With vdW-DF3-opt2, we obtain for the (110) surface of tetragonal Al4InRh5 (#123) (8.4 Å film) (remark: doubtful: it includes the strain energy of another functional's geometry) a γ_surf of 2.01 J/m2.